First-principles data

Ge₄SSe₃ (Pm, #6) / rev-vdW-DF2 / electron effective mass m* 0.24 m₀
TiPb₉O₁₁ (P4, #75), -1.5% isotropic strain within the (001) plane / LDA / electron effective mass m* 0.50 m₀
kyanite (Al2SiO5) (P-1) / PBEsol+D3 / electron effective mass m* 0.41 m₀
Ga₂ScLaO₆ (P4/mmm, #123), in the LaYGa₂O₆ lattice / RPBE / electron effective mass m* 1.00 m₀
cubic PTO (Pm3̄m, #221) / RPBE (remark: doubtful) / electron effective mass m* 0.73 m₀
InYBa₂Se₅ (Cmc2₁, #36), +1.5% isotropic strain within the (001) plane / PBEsol / electron effective mass m* 0.20 m₀
ZnBe₃O₄ (Amm2, #38), uniaxially strained by +0.75% along [010] / PBE / electron effective mass m* 0.46 m₀
Al₅InN₆ (P3m1, #156), under +5.4% shear between [0001] and [112̄0] / RPBE / electron effective mass m* 0.40 m₀
GeTiO3 (Pm-3m) / LAK / electron effective mass m* 0.31 m₀
beta-yttrium pyrosilicate, uniaxially strained by +1% along [001] / r2SCAN / electron effective mass m* 0.54 m₀
Sr₂Br₃I (P6̄m2, #187), (101̄0) plane strained biaxially by +2.25%, remaining dimensions unchanged / LDA / electron effective mass m* 0.40 m₀
PbCdTe2 (P3m1) / PBEsol / electron effective mass m* 0.30 m₀
Cu₂CsBr₃ (Cmcm, #63), uniaxially strained by +1% along [010] / GLLB-SC / electron effective mass m* 0.41 m₀
Ge₂Si₃ (R3m, #160), +1% isotropic strain within the (0001) plane / PBEsol (remark: doubtful) / electron effective mass m* 0.29 m₀
TiHfPbSrO₆ (Pmmm, #47), -3% isotropic strain within the (001) plane / LDA / electron effective mass m* 0.69 m₀
Ba3HfTi2O9 (Amm2), +2.4% uniaxial strain along [001] / r2SCAN / electron effective mass m* 0.94 m₀